First-principles data

Q: What does PBEsol give for a neutral Co vacancy in CoZrC (P-62m, no. 189) (supercell size: 27 atoms)?
A: The density of states within about 0.4 eV of the Fermi level is 0.532 states/eV per atom, the spin polarisation near the Fermi level is 8.15 %, the net spin moment of the cell is 3.631 μB and the largest spin moment on one atom is 0.699 μB.

Task: estimate the PET-OMAD-S (machine-learned potential) result for Nb4InB2P (P-6m2).
Answer: energy of formation -0.64 eV per atom

Q: What does HSE06 give for the (110) surface of TiIr2In (P4/mmm) (10.5 Å film)?
A: The work function is 4.59 eV.

Q: What does r2SCAN give for neutral Si on the Rh site (5-fold site) in Rh6SrGe3Si (P-6m2, no. 187) (supercell size: 33 atoms)?
A: The mean outward shift of the defect site's first shell of neighbours is 0.141 Å and the largest shift of a host atom is 0.358 Å.

Q: What does rVV10 give for AsP (C2/m, no. 12)?
A: The lattice constant a is 8.074 Å, the lattice constant b is 3.623 Å, the lattice constant c is 6.265 Å, the density is 3.967 g/cm³, the mean distance to the nearest neighbour is 2.359 Å and the β of the conventional cell is 104.7 °.

Task: estimate the PET-OMAD-S (machine-learned potential) result for the (001) Ru2Si surface (C2/m, no. 12) (16.2 Å thick).
Answer: surface energy 2.55 J/m²

Q: What does r2SCAN give for Pb on the Al site (next to 6 Al and 8 Ru) in Al4CuRu3 (Pmmm, no. 47) (site fraction 1/16)?
A: The substitution energy is 3.38 eV.

Task: estimate the rMS-RPBEl result for AuNb7 (P4/mmm, no. 123).
Answer: density of states within about 0.4 eV of the Fermi level 0.881 states/eV per atom

Task: estimate the BEEF-vdW result for the (100) surface of Ca2Pt2In (C2/c) (19.3 Å film).
Answer: density of states within about 0.2 eV of the Fermi level 0.443 states/eV per atom

Q: What does r2SCAN give for a film with its surfaces parallel to the (110) planes of AlNi2Ta (roughly 13 angstroms thick)?
A: The density of states within about 0.2 eV of the Fermi level is 0.603 states/eV per atom.

Q: What does r2SCAN give for neutral Cd on the Sn site (site 2 of 2) in SnCdKCs (Amm2, no. 38) (supercell size: 32 atoms)?
A: The calculated gap between filled and empty levels is 0.000 eV.

Task: estimate the LAK result for LiNbO3 (Pm).
Answer: calculated widest gap near the Fermi level 2.576 eV and calculated gap between filled and empty levels 2.576 eV
Experiment gives LiNbO3 (trigonal, R3c) a band gap of 4.0 eV.